With DFT-PBEsol, we obtain for calcium yttrium selenide (CaYSe₂) [R-3m] (+3% biaxial strain in the (0001) plane) an electronic density of states near the Fermi level (within about 0.2 eV) of 0.400 states/eV per atom, an average Fermi velocity of 5.931 10⁵ m/s, an E_strained − E_unstrained of 13.31 meV per atom and an average in-plane stress (tensile positive) of 2.999 GPa.
Calculations on calcium lanthanum titanium phosphide (CaLa₂TiP₄) [P2/m] (on the lattice of CaY2TiP4) with DFT (r2SCAN) yield an electronic density of states near the Fermi level (within about 0.2 eV) of 0.168 states/eV per atom.
With DFT (r2SCAN), we obtain for TiNb2WC4 [R3m] an electronic density of states near the Fermi level (within about 0.2 eV) of 0.335 states/eV per atom, a Hill-averaged shear modulus GH of 213.8 GPa, a polycrystalline Young's modulus (Hill) of 523.1 GPa, an elastic constant C11 of 595.4 GPa, an elastic constant C12 of 160.5 GPa and an elastic constant C13 of 191.5 GPa.
Calculations on TaCo intermetallic [Pm-3m] with DFT (LDA) (remark: not the ground state) yield an electronic density of states near the Fermi level (within about 0.2 eV) of 1.445 states/eV per atom, an average Fermi velocity of 3.727 10⁵ m/s and a largest atomic spin magnetic moment of 0.000 Bohr magnetons.